At the rev-vdW-DF2 level, the reaction Rh(CH2CHCH2)(CO)* → Rh(CO)* + CH2CHCH2* on Si-terminated MnP-type RhSi(011) (axes b < a < c) (remark: this method puts whole depositions too far uphill) shows a reaction energy with each species adsorbed separately of 0.32 eV.
According to r2SCAN, a Si dangling bond (backed by three Si) near the interface of HfO2 on Si(001) (0.6 Å into the Si from interface 1, the upper (001) face of Si against HfO2, total charge 0, reaction: among the atoms of Si• + HF, a step that breaks Si-Si, Hf-F and O-H and forms Si-F, Si-H and O-Hf) (remark: one path at one site in one model; a more direct path may be much lower; an end point may not be fully relaxed; more than one step, with one saddle converged; the path dips below its end; not checked against measurements) has a barrier height for the reverse reaction of 1.50 eV.
According to DD-r²SCAN, a substitutional manganese impurity (Mn<sub>Si</sub>) in diamond cubic Si (Fd-3m, no. 227) (most stable configuration of each charge state) has a V<sub>rel</sub> (q = -1, E<sub>F</sub> = VBM) of 4.8 Å³, a relaxation volume ΔV<sub>rel</sub> of the -1 charge state, Fermi energy at the conduction band edge of 7.5 Å³, a minimum dE_f/dε over defect orientations for biaxial tensile strain in the (001) plane, q = -1, E<sub>F</sub> at the VBM of -119 meV/%, a (dE_f/dε_∥)_max over orientations, (001) biaxial strain, tension positive, q = -1, E<sub>F</sub> = E<sub>VBM</sub> of 4 meV/%, a strain derivative of the defect formation energy for uniaxial stress along [110] (tensile strain positive), charge state -1, E<sub>F</sub> at the VBM, minimum over defect orientations of -56 meV/% and a formation energy change per unit tensile strain under [110] uniaxial stress, highest value over orientations, q = -1, E<sub>F</sub> at the valence band maximum of 2 meV/%.
At the PBE0-D3(BJ) level, the gas-phase reaction BH(NMe2)2 → B(NMe2)2 + H (remark: not checked against measurements) shows a reaction enthalpy for bond cleavage at 298 K of 423.6 kJ mol⁻¹ and a reaction entropy change at 298 K, 1 bar of 122 J/(mol K).
According to r2SCAN, calcium-site zirconium (Zr<sub>Ca</sub>) in α-CaF<sub>2</sub> has a Bader charge of the Zr atom in charge state +2 of 2.93 e, a Bader charge of the Zr atom in charge state +1 of 2.36 e and a Bader charge of the Zr atom in charge state 0 of 1.74 e.
At the PBE0-D3(BJ)//ωB97X-D3(BJ) level, gaseous IrBr (name: iridium monobromide) (remark: not checked against measurements; includes a large, rough spin-orbit shift) shows a vertical electron affinity (VEA) of 1.75 eV.
At the a mean-field microkinetic model on optB88-vdW//rev-vdW-DF2 (worse than guessing on published processes) level, thermal ALD of CuAl2 on Al-terminated θ-CuAl2(001) from [Cu(iPr-amd)]2, then AlCl3, then H2 (doses: 10 Pa for 2 s then 100 Pa for 10 s then 100 Pa for 10 s, with 5 s purges, iPr-amd: N,N'-diisopropylacetamidinate) (remark: this model missed its lab check; the precursor already loosens a ligand as it lands; the model has no sink for the precursor's carbon, so any that stays limits growth; saturation is unsure, as dense layers rebuild the surface; no growth of CuAl2, with solid AlN favoured; that may be false, as this functional puts deposition too far uphill; not yet steady) shows a net growth per cycle of aluminum at a deposition temperature of 100 °C of -0.020 atoms/nm², a net growth per cycle of copper at a deposition temperature of 100 °C of 0.00 atoms/nm², a net growth per cycle of aluminum at a deposition temperature of 300 °C of -0.093 atoms/nm² and a net growth per cycle of copper at a deposition temperature of 300 °C of 0.00 atoms/nm².
At the r²SCAN-D4/SMD//B3LYP-D4 with no outer waters level, the aqueous conversion of [WO3(OH)]⁻ (tetrahedral, singlet) to [WO2(OH)3]⁻ (trigonal bipyramidal, singlet) (mass-balanced with liquid-phase water) (remark: not checked against measurements) shows a Gibbs energy change under standard-state conditions at 25 °C of 16.5 kJ mol⁻¹.
At the binary-encounter-Bethe (BEB) theory on Hartree-Fock orbitals with an ωB97M-V threshold level, gaseous Ta(NMe2)2 (name: bis(dimethylamido)tantalum) (remark: not checked against measurements; Hartree-Fock's electronic state may differ from DFT's) shows an electron-impact ionisation rate coefficient for Maxwellian electrons at kT = 2 eV of 2.3e-15 m³/s, an electron-impact ionisation rate coefficient for Maxwellian electrons at kT = 3 eV of 1e-14 m³/s, an electron-impact ionisation rate coefficient for Maxwellian electrons at kT = 5 eV of 4.4e-14 m³/s and an electron-impact ionisation rate coefficient for Maxwellian electrons at kT = 10 eV of 1.7e-13 m³/s.
According to B2GP-PLYP-D3(BJ)//ωB97X-D3(BJ), the gas-phase ion-pair formation e⁻ + LaHEt2 → LaHEt⁺ + C2H5⁻ + e⁻ (remark: not checked against measurements) has a thermochemical threshold E<sub>th</sub>(0 K) of 8.08 eV.
At the r²SCAN ΔSCF on r²SCAN+rVV10 geometries level, a surface O atom (bonded to Si, and to Si of the adsorbate; 0.4 Å below the adsorbate-free surface's top heavy atom; one of 2 alike) beside the adsorbed product of the step O-H* + O-SiPh(OMe)2* → (O)2SiPh(OMe)* + MeOH (earlier: SiPh(OMe)3 binds at O-H and loses OMe as MeOH) on a-SiO<sub>2</sub> with OH coverage of 4.1 nm⁻² (coverage = 0.69/nm2) (remark: its lab check passed, but had no case like this; one small patch, and a learned potential made the glass; the surface is metastable, as it has a lower form; the product may have lower forms) shows a binding energy E<sub>b</sub> of the oxygen 1s level with respect to the vacuum level of the surface without adsorbates (calibrated to one measured line) of 538.12 eV, an O 1s core-level shift with respect to the substrate line of -0.08 eV, an O 1s BE shift from the substrate line (initial-state part only) of -0.06 eV and a relaxation contribution to the O 1s chemical shift with respect to the substrate peak of -0.02 eV.
At the r²SCAN+rVV10 level, Gd-doped wurtzite AlN with Gd on 8.33% of cation sites ((0001) film, ε<sub>xx</sub> = ε<sub>yy</sub> = 0%, single SQS cell (Al<sub>44</sub>Gd<sub>4</sub>N<sub>48</sub>)) (remark: not checked against measurements) shows a unit-cell dimension a of 3.169 angstrom and a lattice constant c of 5.035 angstrom.
At the ωB97M-V//ωB97X-D3(BJ) level, gaseous SnMe3(OCH2CF3) (name: trimethyl(2,2,2-trifluoroethoxo)tin) shows a weight of O-centered 2p orbitals in the vertical-ionization hole orbital of 47 %, a weight of C-centered 2p orbitals in the vertical-ionization hole orbital of 36 %, a weight of H-centered 1s orbitals in the vertical-ionization hole orbital of 5 % and a root-mean-square radius of the orbital emptied on vertical ionisation of 2.1 angstrom.
At the TASK on r²SCAN geometries level, InGaZnO<sub>4</sub> (space group R3m) doped with 1.4×10²¹ cm⁻³ Zr on 11.1% of the Zn sites (gallium and zinc occupying different crystal layers, neutral dopant superlattice, r2SCAN cell parameters of the undoped host, SOC excluded) (remark: the same calculation in HSE06 missed its lab check) shows a Fermi energy measured from the top of the valence band of 4.519 eV, a blue shift of the absorption edge of 1.853 eV, an electron optical mass of 0.635 m_0 and an unscreened plasma energy ħω_p of 2.43 eV.
According to ωB97M-V//PBE0-D3(BJ), the gas-phase reaction PdCp(allyl) + H2O → Pd(allyl)(OH) + CpH (remark: not checked against measurements; the saddle lies below the separated products; the barrier from the reactants' complex may be much higher) has a one-step barrier height in enthalpy at 298 K with respect to the free reactants of 71.7 kJ mol⁻¹, an activation Gibbs energy ΔG‡ at 298 K and 1 bar for a single step, with separated reactants as the zero of energy of 117 kJ mol⁻¹, an activation Gibbs energy ΔG‡ at 500 K and 1 bar for a single step, with separated reactants as the zero of energy of 149 kJ mol⁻¹ and an activation Gibbs energy ΔG‡ at 700 K and 1 bar for a single step, with separated reactants as the zero of energy of 180 kJ mol⁻¹.
At the r²SCAN-D4//ωB97X-D3(BJ) level, the gas-phase dissociative electron attachment e⁻ + Ta(NtBu)(NEtMe) → Ta(NEtMe)⁻ + NtBu (remark: not checked against measurements) shows a thermochemical threshold E<sub>th</sub>(0 K) of 5.57 eV.
At the r2SCAN level, substitutional Cu on Ru sites at the Σ3 (112)[1-10] STGB in CsCl-structured RuAl (number of solute atoms per unit GB area = 4.59 nm⁻²) (remark: the solute changed the boundary's structure) shows a minimum Cu-Al internuclear distance of 2.56 angstrom, a minimum Cu-Ru internuclear distance of 2.60 angstrom, a QTAIM (Bader) atomic charge of the Cu solute of -0.51 e and an increase in normal expansion over the pure, solute-free grain boundary of -0.05 angstrom.
According to HISS, a Ga dangling bond (backed by two As and one O) with added Cl near the interface of Al2O3 on Ga-terminated GaAs(001) (bottom cation-terminated (001) GaAs/Al<sub>2</sub>O<sub>3</sub> interface #2, site 0.5 Å into GaAs) (remark: one site in one model; the site was built around H, so may be tight; a lower structure may be missing; not checked against measurements) has a passivation reaction energy E<sub>r</sub> (products minus reactants) using Cl<sub>2</sub> molecules as the reference, with the Fermi level halfway between the GaAs band edges of -2.34 eV and a passivation reaction energy (negative if exothermic) from HCl, releasing 1/2 H2 (Fermi level at mid-gap of GaAs) of -1.32 eV.
According to rev-vdW-DF2 on r²SCAN+rVV10 geometries, single Fe adatom on a free-standing pristine 1T-PtS<sub>2</sub> monolayer (remark: not checked against measurements; assumes that the spin changes freely) has a ΔE‡ for passage through the sheet from the most stable site of 1.78 eV.
At the ωB97M-V//r²SCAN+rVV10 level, the reaction H* + H* → H2(g) (recombinative desorption) at two bonded surface atoms (Ga-H and N-H) on otherwise clean GaN(10-10), with one Al atom in the nearest like top site that isn't bonded to the site (1.32 nm² cell) (remark: not checked against measurements) shows an overall reaction energy, products separated of 2.03 eV, a reaction energy, final state = products on the surface before desorption of 1.85 eV and a desorption energy of the gaseous product of 0.18 eV.
At the ωB97M-V//ωB97X-D3(BJ) level, the gas-phase ion-pair formation e⁻ + GaMe2(NH2) → GaMe2⁺ + NH2⁻ + e⁻ (remark: not checked against measurements) shows a thermochemical threshold E<sub>th</sub>(0 K) of 9.19 eV.
At the r²SCAN+rVV10 level, brookite-type TiO<sub>2</sub> in which cerium replaces 1 of the titanium atoms in 8 formula units (under stress-free conditions) (remark: this method missed its lab check; these methods wrongly put other TiO2 phases below rutile; the brookite cell's phonons weren't tested) shows a ΔE vs. rutile of -45.8 meV per formula unit.
At the r²SCAN + T-matrix and Boltzmann transport level, Co on B's site in cubic BAs (F-43m) (charge -1, 3 unpaired electrons, no free-carrier scattering, 1e20 defects/cm³) (remark: this method missed its lab check on dopants that give free carriers; leaves out scattering by the defect's spin or reorientation) shows a lattice thermal conductivity at 300 K with a boundary scattering length of 20 nm of 18.4 W/mK, a lattice thermal conductivity at 300 K with a boundary scattering length of 100 nm of 49.0 W/mK and a lattice thermal conductivity at 300 K with a boundary scattering length of 1000 nm of 97.5 W/mK.
According to HSE06 on r²SCAN geometries, an H atom (neighbours In at 1.79 Å (which has 4 O), In at 2.14 Å (5 O); nearest O at 2.62 and 2.77 Å) at an O vacancy holding two H (charge +1; as two H on metals; the missing O was bonded to 2 In and 2 Zn; nearest metals In at 2.0 Å, In at 2.2 Å, Zn at 2.2 Å, Zn at 2.3 Å and Ga at 3.4 Å) in InGaZnO<sub>4</sub> (amorphous, low density, 5.24 g/cm³) (remark: a learned potential made the glass; this form is never the stable one in HSE06) has an A<sub>iso</sub>(¹H) of 4.2 MHz, a ¹H hyperfine coupling tensor principal component (smallest in magnitude) of 2.1 MHz, an intermediate-magnitude principal value of the ¹H hyperfine tensor of 2.7 MHz and a ¹H hyperfine coupling tensor principal component (largest in magnitude) of 7.6 MHz.